First-principles data

[r2SCAN meta-GGA] InGaZnO4 with an amorphous structure, O atom (bonded to 3 In; 1.81 Å from the defect) at interstitial H (charge +1; as a hydroxyl; nearest metals Ga at 2.4 Å, In at 2.5 Å, In at 2.7 Å, In at 2.9 Å and In at 3.0 Å) (remark: not checked against measurements; a learned potential made the glass; without the cell's charged background, about 0.2 eV higher per unit of positive charge; with the core hole its sign may differ): initial-state contribution to the O 1s binding energy shift from the average over O atoms in the defect-free film = 0.29 eV, initial-state contribution to the O 1s binding energy shift, referenced to the same atom with no defect present = 0.40 eV